Computed values

Within DFT (r2SCAN), Sc2HfB6 in P6/mmm is found to have a mean Bader basin volume (Sc) of 9.2 Å³, a mean Bader basin volume (Hf) of 12.0 Å³ and a mean Bader basin volume (B) of 9.9 Å³.
Within DFT (r2SCAN), ordered Rb0.875Na0.125Ge in Pa-3 is found to have a mean Bader basin volume (Rb) of 33.0 Å³, a mean Bader basin volume (Na) of 10.5 Å³ and a mean Bader basin volume (Ge) of 41.4 Å³.
L21 Pd2HfAl was studied in DFT (r2SCAN), where its mean Bader basin volume (Pd) equals 21.1 Å³, its mean Bader basin volume (Hf) equals 12.8 Å³ and its mean Bader basin volume (Al) equals 10.0 Å³.
Within r2SCAN+rVV10, KAgPuS3 in Cmcm is found to have a mean Bader basin volume (K) of 21.0 Å³, a mean Bader basin volume (Ag) of 19.4 Å³, a mean Bader basin volume (Pu) of 18.7 Å³ and a mean Bader basin volume (S) of 29.0 Å³.
C4H12AgNS5 in Cc was studied in r2SCAN+rVV10, where its mean Bader basin volume (Ag) equals 21.0 Å³, its mean Bader basin volume (C) equals 9.3 Å³, its mean Bader basin volume (N) equals 7.3 Å³, its mean Bader basin volume (H) equals 6.0 Å³ and its mean Bader basin volume (S) equals 27.0 Å³.
Within DFT (r2SCAN), Ni6Ge2Sb in P-62m is found to have a mean Bader basin volume (Ni) of 11.6 Å³, a mean Bader basin volume (Ge) of 13.6 Å³ and a mean Bader basin volume (Sb) of 16.6 Å³.
Within DFT (r2SCAN), Rb2GeCl2F4 in C2/m is found to have a mean Bader basin volume (Rb) of 26.6 Å³, a mean Bader basin volume (Ge) of 6.4 Å³, a mean Bader basin volume (Cl) of 30.4 Å³ and a mean Bader basin volume (F) of 16.3 Å³.
Within DFT (r2SCAN), La3IrAg in P-1 is found to have a mean Bader basin volume (La) of 27.2 Å³, a mean Bader basin volume (Ir) of 31.2 Å³ and a mean Bader basin volume (Ag) of 35.0 Å³.
Within DFT (r2SCAN), ScNiAl in Pnma is found to have a mean Bader basin volume (Sc) of 11.3 Å³, a mean Bader basin volume (Ni) of 25.0 Å³ and a mean Bader basin volume (Al) of 11.0 Å³.
Within r2SCAN+rVV10, NaCdCl3 in R-3 is found to have a mean Bader basin volume (Na) of 9.2 Å³, a mean Bader basin volume (Cd) of 15.9 Å³ and a mean Bader basin volume (Cl) of 31.7 Å³.
PbS in Pnma was studied in r2SCAN+rVV10, where its mean Bader basin volume (Pb) equals 24.8 Å³ and its mean Bader basin volume (S) equals 27.6 Å³.
LaNi8P5 in Pmmn was studied in DFT (r2SCAN), where its mean Bader basin volume (La) equals 19.8 Å³, its mean Bader basin volume (Ni) equals 10.5 Å³ and its mean Bader basin volume (P) equals 14.5 Å³.
KHC4O4F2 in Pbcm was studied in r2SCAN+rVV10, where its mean Bader basin volume (K) equals 19.5 Å³, its mean Bader basin volume (H) equals 1.1 Å³, its mean Bader basin volume (C) equals 6.4 Å³, its mean Bader basin volume (O) equals 16.4 Å³ and its mean Bader basin volume (F) equals 14.0 Å³.
Within DFT (r2SCAN), Ce2Zn5Pb in Cmcm is found to have a mean Bader basin volume (Ce) of 22.7 Å³, a mean Bader basin volume (Zn) of 18.3 Å³ and a mean Bader basin volume (Pb) of 33.6 Å³.
VFe2Pt6 in Fmmm was studied in DFT (r2SCAN), where its mean Bader basin volume (V) equals 8.9 Å³, its mean Bader basin volume (Fe) equals 9.7 Å³ and its mean Bader basin volume (Pt) equals 16.9 Å³.
LiCuPu2O8 in Cmmm was studied in r2SCAN+U, where its mean Bader basin volume (Li) equals 3.1 Å³, its mean Bader basin volume (Cu) equals 9.2 Å³, its mean Bader basin volume (Pu) equals 13.7 Å³ and its mean Bader basin volume (O) equals 12.9 Å³.
Rb2Sc2HfS6 in C2/m was studied in r2SCAN+rVV10, where its mean Bader basin volume (Rb) equals 27.3 Å³, its mean Bader basin volume (Sc) equals 10.1 Å³, its mean Bader basin volume (Hf) equals 12.2 Å³ and its mean Bader basin volume (S) equals 30.7 Å³.
Within r2SCAN+rVV10, TaTeBr9 in P21/m is found to have a mean Bader basin volume (Ta) of 12.2 Å³, a mean Bader basin volume (Te) of 20.6 Å³ and a mean Bader basin volume (Br) of 36.2 Å³.
Ca3In4Al2 in C2/m was studied in DFT (r2SCAN), where its mean Bader basin volume (Ca) equals 15.3 Å³, its mean Bader basin volume (In) equals 35.2 Å³ and its mean Bader basin volume (Al) equals 23.0 Å³.
C16H13BrO2 in P21 was studied in r2SCAN+rVV10, where its mean Bader basin volume (C) equals 10.2 Å³, its mean Bader basin volume (H) equals 6.3 Å³, its mean Bader basin volume (O) equals 16.2 Å³ and its mean Bader basin volume (Br) equals 32.2 Å³.
Zr4RuCu3 in P4/mmm was studied in DFT (r2SCAN), where its mean Bader basin volume (Zr) equals 14.9 Å³, its mean Bader basin volume (Ru) equals 23.8 Å³ and its mean Bader basin volume (Cu) equals 18.2 Å³.
Within r2SCAN+U+rVV10, Mn3Sb2O4Br4 in Cmce is found to have a mean Bader basin volume (Mn) of 12.4 Å³, a mean Bader basin volume (Sb) of 23.2 Å³, a mean Bader basin volume (O) of 15.1 Å³ and a mean Bader basin volume (Br) of 37.8 Å³.
Within DFT (r2SCAN), BiB2O4F in P32 is found to have a mean Bader basin volume (Bi) of 17.7 Å³, a mean Bader basin volume (B) of 1.1 Å³, a mean Bader basin volume (O) of 12.6 Å³ and a mean Bader basin volume (F) of 14.1 Å³.
Within r2SCAN+rVV10, Rb2Ga2Sb2Se in C2/m is found to have a mean Bader basin volume (Rb) of 30.1 Å³, a mean Bader basin volume (Ga) of 19.5 Å³, a mean Bader basin volume (Sb) of 47.5 Å³ and a mean Bader basin volume (Se) of 36.4 Å³.